According to DFT-PBEsol, a neutral missing Sc atom in a sheet of GeBiScTe4 (28 atoms/cell) (remark: doubtful: the cell, or its vacuum, may be too small for this result) has an E_vac − E_CBM of 5.3 eV.

At the DFT-PBE level, a wurtzite HgS(11-20) slab (d_slab = 8.3 Å) shows an E_vac − E_CBM of 4.7 eV.